{"compound": "YScN2", "space_group": "R-3m", "method": "DFT-HSE06", "calculated band gap [eV]": 0.95}
{"compound": "CuHg₂InSe₄", "space_group": "Cm, monoclinic", "system": "neutral Va_In defect, 32-atom host supercell", "method": "DFT-PBEsol", "calculated gap between filled and empty levels [eV]": 0.000}
{"compound": "Sc4AsSb3", "space_group": "Cmmm", "system": "Se substituting for Sb (site 2 of 2), 1 in 12", "method": "SG4", "remark": "doubtful: it includes the strain energy of another functional's geometry", "substitution energy [eV]": -1.67}
{"compound": "Ba₂O₅V₂", "space_group": "P4/mmm, tetragonal", "system": "Ti_V defect, 1/8 substitution", "method": "r²SCAN+D3(BJ)", "density of states within about 0.4 eV of the Fermi level [states/eV per atom]": 0.308, "spin polarisation near the Fermi level [%]": 82.99, "largest spin moment on one atom [μB]": 1.805}
{"compound": "INa₂O₆Sc", "space_group": "R3̄, rhombohedral", "system": "Br_I defect, 1/4 substitution", "method": "MACE-MPA-0 (machine-learned potential)", "substitution energy [eV]": 4.47}
{"compound": "Ge₂Mn₂Y", "space_group": "I4/mmm, tetragonal", "method": "PBEsol+DMFT", "largest lasting moment of a d shell in the paramagnet [μB]": 3.136, "largest instantaneous moment of a d shell [μB]": 3.391}
{"compound": "silver gallium ditelluride (AgGaTe₂)", "space_group": "I4̄2d, tetragonal", "system": "Mo_Ag defect, 1/8 substitution", "method": "DFT-PBEsol", "substitution energy [eV]": 2.95}
{"compound": "Mg₁₅Si", "space_group": "P6̄m2, hexagonal", "system": "neutral Nᵢ defect, 48-atom host supercell", "method": "DFT-PBEsol", "density of states within about 0.4 eV of the Fermi level [states/eV per atom]": 0.396}
{"compound": "(0 1 0)-oriented AlIn₂P₃ surface", "space_group": "Cmc2₁, orthorhombic", "system": "10.5 Å thick film", "method": "DFT-PBEsol", "calculated band gap [eV]": 1.16}
{"compound": "V3C", "space_group": "Pmmn", "method": "DFT-r2SCAN", "energy of formation [eV/atom]": -0.40}
{"compound": "CaIrO3-type sodium trifluorozincate", "system": "neutral Hᵢ defect, 30-atom host supercell", "method": "DFT-r2SCAN", "largest shift of a host atom [Å]": 0.389}
{"compound": "GeMnRhTi", "system": "(110) thin film, thickness ≈ 13 Å, Pb substituted for the outermost Ge", "method": "GAM", "remark": "doubtful", "work function [eV]": 3.86}
{"compound": "Bi₄SSe₇", "space_group": "Cm, monoclinic", "method": "r²SCAN+D3(BJ)", "volume [Å³/atom]": 27.4}
{"compound": "Ge₃Si₂", "space_group": "Imm2, orthorhombic", "system": "Al_Si defect (site 2 of 4), 1/20 substitution", "method": "PET-OMat-S (machine-learned potential)", "substitution energy [eV]": 0.19}
{"compound": "(112̄0)-oriented AsLaSSr surface", "space_group": "R3m, rhombohedral", "system": "4.3 Å thick film", "method": "N12-SX", "calculated band gap [eV]": 2.24}
{"compound": "L12 CrPt3", "space_group": "Pm-3m", "system": "Sb substituting for Cr, 1 in 8", "method": "DFT-r2SCAN", "lattice constant a [Å]": 3.916, "mean distance from the doped site to its 12 nearest neighbours [Å]": 2.815, "change in volume per atom [%]": 1.730}
{"compound": "(112̄0)-oriented CoIr surface", "space_group": "P6̄m2, hexagonal", "system": "5.3 Å thick film", "method": "r²SCAN+rVV10", "net moment [μB/atom]": 1.36}
{"compound": "CaSb₄V₃", "space_group": "Fmmm, orthorhombic", "system": "Ge_Sb defect (6-fold site), 1/16 substitution", "method": "DFT-HSE06", "density of states within about 0.4 eV of the Fermi level [states/eV per atom]": 0.478}
{"compound": "(1 0 0)-oriented BiMgRb surface", "space_group": "P4/nmm, tetragonal", "system": "7.4 Å thick film", "method": "DFT-HSE06", "calculated smallest direct gap [eV]": 0.806}
{"compound": "(1 0 0)-oriented NiPt₃ surface", "space_group": "I4/mmm, tetragonal", "system": "7.7 Å thick film", "method": "DFT-HSE06", "remark": "doubtful: the cells may be in different spin or electronic states, so their differences needn't come from the stated change", "net moment [μB/atom]": 0.52}
{"compound": "CsSrSbBr6", "space_group": "P312", "method": "vdW-DF2", "mean electron mass [m_e]": 1.00}
{"compound": "Ti6VSb2", "space_group": "P-62m", "system": "neutral Ti vacancy (13-fold site), 27-atom cell", "method": "DFT-HSE06", "density of states within about 0.4 eV of the Fermi level [states/eV per atom]": 0.669}
{"compound": "PdF2", "space_group": "Pa-3", "method": "optB88-vdW", "density of states within about 0.4 eV of the Fermi level [states/eV per atom]": 0.747}
{"compound": "Nb₂O₆V", "space_group": "P4₂/mnm, tetragonal", "system": "neutral Va_O defect (site 2 of 2), 36-atom host supercell, chemical potentials taken from the elemental phases", "method": "DFT-HSE06", "remark": "not the ground state; doubtful: it includes the strain energy of another functional's geometry", "defect formation energy [eV]": 6.13}
{"compound": "In₃La₂Rh₂", "space_group": "C2/m, monoclinic", "method": "DFT-PBEsol", "elastic Debye temperature [K]": 215.3}
{"compound": "(0001)-oriented Mo₃V₄ surface", "space_group": "R3̄m, rhombohedral", "system": "6.2 Å thick film", "method": "DFT-HSE06", "density of states within about 0.2 eV of the Fermi level [states/eV per atom]": 1.061}
{"compound": "Bi₂Cs₂O₅", "space_group": "P1, triclinic", "system": "N_O defect (site 5 of 5), 5% N doping", "method": "DFT-HSE06", "remark": "doubtful", "calculated widest gap near the Fermi level [eV]": 1.017, "calculated gap between filled and empty levels [eV]": 1.017, "net spin moment of the cell [μB]": 1}
{"compound": "Ni₂Ta", "space_group": "Fmmm, orthorhombic", "method": "HISS", "density of states within about 0.4 eV of the Fermi level [states/eV per atom]": 0.267}
{"compound": "AuCs₂H₅", "space_group": "I4mm, tetragonal", "method": "BLYP+D3", "remark": "doubtful", "calculated widest gap near the Fermi level [eV]": 1.726}
{"compound": "AlAs₃In₂", "space_group": "C222₁, orthorhombic", "method": "PET-OMAD-S (machine-learned potential)", "lowest optical phonon at the zone centre (negative if imaginary) [cm⁻¹]": 45.04}
{"compound": "LaSc2Ga2", "space_group": "I4/mmm", "system": "Nb substituting for Sc, 1 in 10", "method": "DFT-PBEsol", "density of states within about 0.4 eV of the Fermi level [states/eV per atom]": 1.022}
{"compound": "(1 1 0)-oriented RhTa₄ surface", "space_group": "I4/m, tetragonal", "system": "5.0 Å thick film", "method": "r²SCAN+D3(BJ)-ATM", "density of states within about 0.2 eV of the Fermi level [states/eV per atom]": 1.435}